crystal & symmetry & method & surface energy per unit area [J m⁻²] \\
\hline
Pd4Zn(01-15) surface & R-3m & r2SCAN+rVV10 & 1.71 \\